{"compound": "amorphous Ni36Al54C10 (a-Ni36Al54C10)", "system": "liquid-quenched", "method": "GGA-PBEsol", "remark": "some light atoms bonded to each other; not fully relaxed; a learned potential made the glass", "minimum C–C interatomic distance [Å]": 1.34, "shortest C–Ni distance [Å]": 1.82, "shortest C–Al distance [Å]": 1.96, "minimum Ni–Ni interatomic distance [Å]": 2.36, "shortest Ni–Al distance [Å]": 2.20, "minimum Al–Al interatomic distance [Å]": 2.51}